At the RPBE level, a 5-atom Cu cluster on TiN(111) terminated by a complete F layer at the positions of the next N layer (unreacted with the surface) (remark: the same calculation in r2SCAN+rVV10 missed its lab check; the program warned about an electronic state; an idealized termination; the flat form isn't level) shows an energy of the heaped or upright form less the flat-lying form of 0.29 eV. At the rev-vdW-DF2 level, the Ir_6 cluster on α-cristobalite SiO₂(101) (4.9 NH₂/nm²) (unreacted with the surface) (remark: the same calculation in r2SCAN+rVV10 missed its lab check; may include a change of the surface itself; the program warned about an electronic state; the surface is metastable, as it has a lower form) shows an energy of the heaped or upright form less the flat-lying form of -1.91 eV. According to RPBE, a 3-atom Ru cluster on the bare RuAl(110) surface (unreacted with the surface) (remark: the same calculation in r2SCAN+rVV10 missed its lab check) has an energy of the heaped or upright form less the flat-lying form of 1.37 eV. According to r2SCAN+rVV10, a 3-atom Rh cluster on Ru(0001), with a quarter layer of O in hcp hollows (2×2) (unreacted with the surface) (remark: this method missed its lab check; rests on an intact structure that is metastable against reacting with the surface; the slab's magnetism may be an artefact) has an energy of the heaped or upright form less the flat-lying form of 2.13 eV. According to rev-vdW-DF2, a 3-atom Ni cluster on the bare MgO(100) surface (unreacted with the surface) (remark: the same calculation in r2SCAN+rVV10 missed its lab check) has an energy of the heaped or upright form less the flat-lying form of -0.78 eV. According to DFT (PBEsol), platinum cluster (n = 4) on a graphene support (unreacted with the surface) (remark: the same calculation in r2SCAN+rVV10 missed its lab check; the flat form may be barely stable, or a saddle) has an energy of the heaped or upright form less the flat-lying form of -1.62 eV. According to DFT (PBEsol), a supported Ti_6 cluster on a single layer of WS₂ (unreacted with the surface) (remark: the same calculation in r2SCAN+rVV10 missed its lab check; rests on an intact structure that is metastable against reacting with the surface) has an energy of the heaped or upright form less the flat-lying form of 0.24 eV. At the HSE06+D3(BJ)//r2SCAN+rVV10 level, a 4-atom Cu cluster on Si(110), with one H on each top Si atom (unreacted with the surface) (remark: the same calculation in r2SCAN+rVV10 missed its lab check; rests on an intact structure that is metastable against reacting with the surface) shows an energy of the heaped or upright form less the flat-lying form of -0.42 eV. At the r2SCAN+rVV10 level, a 4-atom Ir cluster on the bare TaC(100) surface (unreacted with the surface) (remark: this method missed its lab check) shows an energy of the heaped or upright form less the flat-lying form of 0.44 eV. According to rev-vdW-DF2, a supported Ta_2 cluster on a single layer of WSe₂ (unreacted with the surface) (remark: the same calculation in r2SCAN+rVV10 missed its lab check; rests on an intact structure that is metastable against reacting with the surface; the heaped form may be barely stable, or a saddle; the flat form isn't level) has an energy of the heaped or upright form less the flat-lying form of 0.84 eV. According to RPBE, a 2-atom Ru cluster on the bare NiAl(110) surface (unreacted with the surface) (remark: the same calculation in r2SCAN+rVV10 missed its lab check) has an energy of the heaped or upright form less the flat-lying form of 2.26 eV. At the DFT (PBEsol) level, a supported Cu_4 cluster on a single layer of MoS₂ (unreacted with the surface) (remark: the same calculation in r2SCAN+rVV10 missed its lab check) shows an energy of the heaped or upright form less the flat-lying form of 0.12 eV. According to r2SCAN+rVV10, Co_5 cluster on the clean distorted cubic TaN(100) surface (unreacted with the surface) (remark: this method missed its lab check; the slab's magnetism may be an artefact; a soft, vacancy-free slab, unlike the real crystal; the flat form isn't level) has an energy of the heaped or upright form less the flat-lying form of -0.59 eV. According to DFT (PBEsol), a supported Mo_5 cluster on a single layer of MoSe₂ (unreacted with the surface) (remark: the same calculation in r2SCAN+rVV10 missed its lab check; the flat form isn't level) has an energy of the heaped or upright form less the flat-lying form of -1.64 eV. According to RPBE, a 6-atom Mo cluster on W(110) (unreacted with the surface) (remark: the same calculation in r2SCAN+rVV10 missed its lab check) has an energy of the heaped or upright form less the flat-lying form of 1.70 eV. According to HSE06+D3(BJ)//r2SCAN+rVV10, 6-atom Ni nanocluster on ML h-BN (unreacted with the surface) (remark: the same calculation in r2SCAN+rVV10 missed its lab check; the flat form isn't level) has an energy of the heaped or upright form less the flat-lying form of -0.35 eV. At the DFT (PBEsol) level, a 4-atom Ru cluster on the bare GaN(10-10) surface (unreacted with the surface) (remark: the same calculation in r2SCAN+rVV10 missed its lab check; a larger cell may hold a lower, longer shape) shows an energy of the heaped or upright form less the flat-lying form of 0.99 eV. According to DFT (PBEsol), Ta_4 on α-Al₂O₃(0001) with 15.3 μ-OH per nm² (hydroxylated surface) (unreacted with the surface) (remark: the same calculation in r2SCAN+rVV10 missed its lab check; rests on an intact structure that is metastable against reacting with the surface; the flat form isn't level) has an energy of the heaped or upright form less the flat-lying form of -0.52 eV. At the DFT (PBEsol) level, a 4-atom Ir cluster on bare α-MoO3(010) (unreacted with the surface) (remark: the same calculation in r2SCAN+rVV10 missed its lab check; an atom lies within the surface; rests on an intact structure that is metastable against reacting with the surface) shows an energy of the heaped or upright form less the flat-lying form of 0.27 eV. According to RPBE, Ag5/Cu(111) (unreacted with the surface) (remark: the same calculation in r2SCAN+rVV10 missed its lab check) has an energy of the heaped or upright form less the flat-lying form of 0.25 eV. According to r2SCAN+rVV10, a cluster of 6 Ti atoms on adsorbate-free tetragonal W₂N(001) isostructural with β-Mo₂N (unreacted with the surface) (remark: this method missed its lab check; a larger cell may hold a lower, longer shape; rests on an intact structure that is metastable against reacting with the surface; the slab's magnetism may be an artefact; the surface is metastable, as it has a lower form) has an energy of the heaped or upright form less the flat-lying form of 1.55 eV. According to r2SCAN+rVV10, a 6-atom W cluster on the bare TiC(100) surface (unreacted with the surface) (remark: this method missed its lab check) has an energy of the heaped or upright form less the flat-lying form of 1.20 eV. At the RPBE level, a 2-atom Pt cluster on bare β-Mo₂N(001) (unreacted with the surface) (remark: the same calculation in r2SCAN+rVV10 missed its lab check; rests on an intact structure that is metastable against reacting with the surface; the flat form may be barely stable, or a saddle) shows an energy of the heaped or upright form less the flat-lying form of 0.69 eV. At the DFT (PBEsol) level, Ir6/Rh(111) (unreacted with the surface) (remark: the same calculation in r2SCAN+rVV10 missed its lab check; a larger cell may hold a lower, longer shape) shows an energy of the heaped or upright form less the flat-lying form of 1.11 eV. At the HSE06+D3(BJ)//r2SCAN+rVV10 level, a 4-atom Ir cluster on β-Si3N4(10-10) with 4.5 NH2 and 4.5 NH per nm² (unreacted with the surface) (remark: the same calculation in r2SCAN+rVV10 missed its lab check; may include a change of the surface itself; an atom lies within the surface; a lower flat form between the capping groups may have been missed; rests on an intact structure that is metastable against reacting with the surface) shows an energy of the heaped or upright form less the flat-lying form of -0.45 eV. At the r2SCAN+rVV10 level, a 2-atom Cu nanocluster on a single-layer 1T-SnS₂ nanosheet (unreacted with the surface) (remark: this method missed its lab check; a much lower form may have been missed; the flat form isn't level) shows an energy of the heaped or upright form less the flat-lying form of 2.04 eV. At the r2SCAN+rVV10 level, a 5-atom Ir cluster on the bare RuO₂(110) surface (unreacted with the surface) (remark: this method missed its lab check; the slab's magnetism may be an artefact) shows an energy of the heaped or upright form less the flat-lying form of -0.98 eV. At the r2SCAN+rVV10 level, a cluster of 4 Al atoms on adsorbate-free Ge(100) in the p(2×2) buckled-dimer reconstruction (unreacted with the surface) (remark: this method missed its lab check; an atom lies within the surface) shows an energy of the heaped or upright form less the flat-lying form of 1.19 eV.